First-principles data

formula & space group & theory & formation energy per atom [eV per atom] \\
\hline
Li₂UF₆ & P3̄1m & r2SCAN+U & -3.64 \\